At the r²SCAN level, Li4SiO3(O2) [P21/m] shows a computed band gap Eg of 4.50 eV. According to r²SCAN, Ba₅Ni₅Bi [P6̄m2, hexagonal] has a mass density of 6.32 g/cc, a cohesion energy of 3.40 eV atom⁻¹ and a density of states at the Fermi level of 0.43 per eV per atom.